Simulation summary

| crystal | space group | theory | calculated HISS band gap [eV] | offset of the lowest direct gap above the band gap calculated with HISS [eV] |
|---|---|---|---|---|
| rhombohedral Li4Mg2N2O | #160 | HISS | 3.15 | 0.00 |
| NaTl2F3 | I4/mmm | HISS | 4.10 | 0.18 |